First-principles data

| Compound | System | Theory | Remark | Ed − EC (filled KS defect level), q = -1 [eV] |
|---|---|---|---|---|
| an O vacancy holding one H in amorphous In-Sb oxide (In:Sb = 5:1) | mean over sites | HISS | a learned potential made the glass; not checked against measurements; leaves out levels buried in the valence band, so may be too shallow; some of its traps are shallow in r2SCAN, and may ionise in a larger cell | -1.48 |